Simulation summary

K2B2Se7 (C2/c) | r2SCAN+rVV10 | vibrational free energy at 50 K 40 meV/atom | vibrational free energy at 100 K 35 meV/atom | vibrational free energy at 200 K 14 meV/atom | vibrational free energy at 298 K -16 meV/atom | vibrational free energy at 600 K -151 meV/atom | vibrational free energy at 1000 K -387 meV/atom
Zn2CrN3 (Cmc21) | r²SCAN | vibrational free energy at 50 K 68 meV/atom | vibrational free energy at 100 K 67 meV/atom | vibrational free energy at 200 K 58 meV/atom | vibrational free energy at 298 K 42 meV/atom | vibrational free energy at 600 K -44 meV/atom | vibrational free energy at 1000 K -212 meV/atom
orthorhombic AlTb (Pbcm) | r²SCAN | vibrational free energy at 50 K 29 meV/atom | vibrational free energy at 100 K 25 meV/atom | vibrational free energy at 200 K 4 meV/atom | vibrational free energy at 298 K -28 meV/atom | vibrational free energy at 600 K -169 meV/atom | vibrational free energy at 1000 K -415 meV/atom
orthorhombic Ba2N5NbW (Cmc2_1) | r²SCAN | vibrational free energy at 50 K 62 meV/atom | vibrational free energy at 100 K 60 meV/atom | vibrational free energy at 200 K 47 meV/atom | vibrational free energy at 298 K 25 meV/atom | vibrational free energy at 600 K -75 meV/atom | vibrational free energy at 1000 K -265 meV/atom
cubic AsRhSe (P2_13) | r²SCAN | vibrational free energy at 50 K 38 meV/atom | vibrational free energy at 100 K 36 meV/atom | vibrational free energy at 200 K 22 meV/atom | vibrational free energy at 298 K -2 meV/atom | vibrational free energy at 600 K -118 meV/atom | vibrational free energy at 1000 K -330 meV/atom
tetragonal Al2CaZn2 (I4/mmm) | r²SCAN | vibrational free energy at 50 K 34 meV/atom | vibrational free energy at 100 K 31 meV/atom | vibrational free energy at 200 K 14 meV/atom | vibrational free energy at 298 K -13 meV/atom | vibrational free energy at 600 K -139 meV/atom | vibrational free energy at 1000 K -365 meV/atom
ZnCo2O4 (Fd-3m) | r2SCAN+U | vibrational free energy at 50 K 83 meV/atom | vibrational free energy at 100 K 82 meV/atom | vibrational free energy at 200 K 77 meV/atom | vibrational free energy at 298 K 66 meV/atom | vibrational free energy at 600 K 0.0 meV/atom | vibrational free energy at 1000 K -141 meV/atom
tetragonal OTeZr (P4/nmm) | r2SCAN+rVV10 | vibrational free energy at 50 K 45 meV/atom | vibrational free energy at 100 K 42 meV/atom | vibrational free energy at 200 K 26 meV/atom | vibrational free energy at 298 K 1 meV/atom | vibrational free energy at 600 K -115 meV/atom | vibrational free energy at 1000 K -327 meV/atom